compound & case & functional & remark & result \\
\hline
PF$_3$-covered Rh(111) & slab area 1.01 × 10⁻¹⁴ cm² per cell & rev-vdW-DF2 & - & average adsorption energy per adsorbate at a coverage of 1.0 nm⁻² (negative if bound) -1.81 eV; average adsorption energy per adsorbate at a coverage of 2.0 nm⁻² (negative if bound) -1.83 eV; average adsorption energy per adsorbate at a coverage of 3.0 nm⁻² (negative if bound) -1.85 eV; average adsorption energy per adsorbate at a coverage of 4.0 nm⁻² (negative if bound) -1.86 eV; average adsorption energy per adsorbate at a coverage of 5.0 nm⁻² (negative if bound) -1.67 eV; average adsorption energy per adsorbate at a coverage of 6.0 nm⁻² (negative if bound) -1.44 eV \\
NO-covered Ru(10$\bar{1}$1) & slab area 0.93 × 10⁻¹⁴ cm² per cell & r2SCAN+rVV10//rev-vdW-DF2 & a forced packing, past saturation & average adsorption energy per adsorbate at a coverage of 16.2 nm⁻² (negative if bound) -2.15 eV \\